crystal	case	theory	remark	result
otherwise hydrogen-covered, 2×1-reconstructed (001) surface of silicon	reaction GeH3C4H9(g) → GeH2C4H9* + H* (dissociative adsorption) at the two atoms of one dimer (bare Si and bare Si), simulation box cross-sectional area: 2.36 nm2	r2SCAN+rVV10	not checked against measurements	initial-state adsorption energy ΔE$_{ads}$ (negative if energetically favourable) -0.65 eV; E(product) − E(separated reactants) -2.72 eV
HF-mediated Si–Ge bond scission in the SiGe model cluster Si(OH)$_{3}$-GeH$_{3}$ in water	3 additional explicit water molecules, 1 M etchant, associative mechanism	LC-ωPBE-D3(BJ)/SMD//B3LYP-D4	this method missed its lab check; in ωB97M-V/SMD it lies below a neighboring minimum, so is no barrier from that side	ΔG‡ for H transfer via TS3 measured from the separated reactants at 25 °C 44.8 kJ mol⁻¹